r2SCAN+SOC predicts that a (110)-oriented CrRh surface (No. 123) (film thickness 11.1 Å) has a calculated band gap of 0.0 eV.